rhombohedral SbGeSi₆ (space group R3) by PET-OMat-S (machine-learned potential) → shear modulus (Hill average) 32.21 GPa, Young's modulus (Hill average) 82.65 GPa, elastic constant C11 98.96 GPa, elastic constant C12 41.89 GPa, elastic constant C13 44.50 GPa, elastic constant C33 112.2 GPa
tetragonal GaAl₃Mn₄La₂C₂ (space group I4mm) by MACE-MPA-0 (machine-learned potential) → shear modulus (Hill average) 73.12 GPa, Young's modulus (Hill average) 178.0 GPa, highest zone-centre vibration of the computed cell 511.1 cm⁻¹, energy of mixing from LaMn2Al2C and LaMn2Ga2C in the P4/mmm structure -0.644 meV/atom, Poisson's ratio (Hill average) 0.217, longitudinal speed of sound in a polycrystal 5.766 km/s
orthorhombic Sr₂BaS₃ (space group Immm) by PET-OMat-S (machine-learned potential) → shear modulus (Hill average) 15.96 GPa, Young's modulus (Hill average) 42.03 GPa, Poisson's ratio (Hill average) 0.317, longitudinal speed of sound in a polycrystal 4.066 km/s, transverse speed of sound in a polycrystal 2.107 km/s, elastic Debye temperature 222.4 K
tetragonal CuLaGe₃ (space group I4mm) by PET-OMat-S (machine-learned potential) → shear modulus (Hill average) 25.36 GPa, Young's modulus (Hill average) 68.61 GPa, elastic constant C11 103.2 GPa, elastic constant C12 71.96 GPa, elastic constant C13 56.03 GPa, elastic constant C33 124.4 GPa
CaPbTi2O6 (space group Amm2) by r2SCAN → shear modulus (Hill average) 50.19 GPa, Young's modulus (Hill average) 126.8 GPa, Poisson's ratio (Hill average) 0.263, longitudinal speed of sound in a polycrystal 5.216 km/s, transverse speed of sound in a polycrystal 2.957 km/s
monoclinic MgAu₂SiO₄ (space group C2/m) by MACE-MPA-0+D3(BJ) (machine-learned potential) → shear modulus (Hill average) 66.81 GPa, Young's modulus (Hill average) 175.9 GPa, Poisson's ratio (Hill average) 0.317, longitudinal speed of sound in a polycrystal 5.152 km/s, transverse speed of sound in a polycrystal 2.669 km/s, elastic Debye temperature 396.5 K
rhombohedral VSc₃O₆ (space group R3) by MACE-MPA-0 (machine-learned potential) → shear modulus (Hill average) 74.41 GPa, Young's modulus (Hill average) 194.9 GPa, highest zone-centre vibration of the computed cell 605.3 cm⁻¹, energy of mixing from V2O3 and Sc2O3 in the R-3c structure 3.538 meV/atom, Poisson's ratio (Hill average) 0.310, longitudinal speed of sound in a polycrystal 8.195 km/s
CsRbPtH2 (space group R3m) by PBEsol → shear modulus (Hill average) 4.81 GPa, Young's modulus (Hill average) 12.95 GPa, elastic constant C11 21.91 GPa, elastic constant C12 12.92 GPa, elastic constant C13 8.43 GPa
rhombohedral BeMg₃Se₂Te₂ (space group R3m) by PET-OMat-S+D3(BJ) (machine-learned potential) → shear modulus (Hill average) 17.88 GPa, Young's modulus (Hill average) 47.61 GPa, elastic constant C11 73.12 GPa, elastic constant C12 32.61 GPa, elastic constant C13 30.94 GPa, elastic constant C33 89.76 GPa
CdGeTeO6 (space group P312) by SevenNet-l3i5 (machine-learned potential) → shear modulus (Hill average) 46.57 GPa, Young's modulus (Hill average) 122.5 GPa, elastic constant C11 243.6 GPa, elastic constant C12 117.0 GPa, elastic constant C13 57.78 GPa, elastic constant C33 124.4 GPa
MgRhZn (space group Imma) by MACE-MPA-0 (machine-learned potential) → shear modulus (Hill average) 42.71 GPa, Young's modulus (Hill average) 111.6 GPa, Poisson's ratio (Hill average) 0.307, longitudinal speed of sound in a polycrystal 4.827 km/s, transverse speed of sound in a polycrystal 2.547 km/s, elastic Debye temperature 335.1 K
monoclinic AlHgAgTe₃ (space group Cm) by PBEsol → shear modulus (Hill average) 15.75 GPa, Young's modulus (Hill average) 42.44 GPa, Poisson's ratio (Hill average) 0.348, longitudinal speed of sound in a polycrystal 3.265 km/s, transverse speed of sound in a polycrystal 1.577 km/s, elastic Debye temperature 167.3 K
orthorhombic OsAsSb (space group Pmn2₁) by PET-OMat-S+D3(BJ) (machine-learned potential) → shear modulus (Hill average) 99.02 GPa, Young's modulus (Hill average) 246.7 GPa, Poisson's ratio (Hill average) 0.246, longitudinal speed of sound in a polycrystal 5.117 km/s, transverse speed of sound in a polycrystal 2.972 km/s, elastic Debye temperature 367.3 K
orthorhombic TaH (space group Cccm) by PET-OMAD-S (machine-learned potential) → shear modulus (Hill average) 40.20 GPa, Young's modulus (Hill average) 113.6 GPa, Poisson's ratio (Hill average) 0.413, longitudinal speed of sound in a polycrystal 4.246 km/s, transverse speed of sound in a polycrystal 1.632 km/s, elastic Debye temperature 255.7 K
tetragonal YPO₄ by r2SCAN → shear modulus (Hill average) 67.12 GPa, Young's modulus (Hill average) 175.3 GPa, elastic constant C11 279.8 GPa, elastic constant C12 30.66 GPa, elastic constant C13 99.76 GPa, elastic constant C33 376.0 GPa
Cs2AcLaSeS3 (space group Pm) by PET-MAD-S 1.6 (machine-learned potential) → shear modulus (Hill average) 24.33 GPa, Young's modulus (Hill average) 60.03 GPa, highest zone-centre vibration of the computed cell 279.2 cm⁻¹, energy of mixing from Cs2AcLaS4 and Cs2AcLaSe4 in the P2/m structure 2.098 meV/atom, Poisson's ratio (Hill average) 0.233, longitudinal speed of sound in a polycrystal 3.786 km/s